First-principles data

Nb on Zr's site next to interstitial F in monoclinic ZrO2 (space group P21/c) (charge 0, atom: O with 1 Nb at 1.92 Å and 2 Zr at 2.16 to 2.24 Å, 1.9 Å from the defect) was studied in PBEsol ΔSCF on r2SCAN geometries (remark: such values missed their lab check), where its O 1s XPS chemical shift vs. the equivalent site in the defect-free crystal equals 0.48 eV and its O 1s core-level shift with respect to the site-averaged pristine bulk value equals 0.26 eV. Within r2SCAN+rVV10, the band of the antisymmetric C-H stretch of CH3 bonded to N (the higher in wavenumber of 2 such; 6 modes per cell) at the reacting site after the step Ge-O-H* + Hf(NMe2)4 → Ge-O-Hf(NMe2)3* + HNMe2 (earlier: GeCl4 binds at O-H and loses Cl as HCl, then H2O replaces the grafted group's Cl with OH, releasing HCl (three times)) on α-cristobalite SiO2(101) with 4.9 single silanols per nm² (1.6 nm² cell) (remark: the product may have lower forms) is found to have an average length of the stretching bonds of 1.094 angstrom and a k_∥ (Cartesian, interatomic, along the bond) of 29.3 eV/Å². Within binary-encounter-Bethe (BEB) theory on G0W0 levels//ωB97X-D3(BJ), gaseous YCl2(OEt) (name: dichloro(ethoxo)yttrium) (remark: not checked against measurements) is found to have a Maxwellian-averaged ionization rate coefficient at an electron temperature of 2 eV of 4.1e-16 m³/s, a Maxwellian-averaged ionization rate coefficient at an electron temperature of 3 eV of 3.7e-15 m³/s, a Maxwellian-averaged ionization rate coefficient at an electron temperature of 5 eV of 2.6e-14 m³/s and a Maxwellian-averaged ionization rate coefficient at an electron temperature of 10 eV of 1.3e-13 m³/s. the second intermediate in the aqueous cleavage of the Si-Si bond of Si(OH)F-Si on an edge of a ten-atom cage cut from silicon and capped with H, as on a (100) face (a cluster model of silicon) by HF with H3O⁺ (3 further explicit waters, etchant at 1 mol/L, its parts already together, associative path; at this point: with the bond broken and a new group on the center) was studied in ωB97M-V/SMD//B3LYP-D4, where its IAO atomic charge at the Si centre equals 1.65 e and its IAO charge q(Si) of the leaving atom equals -0.35 e.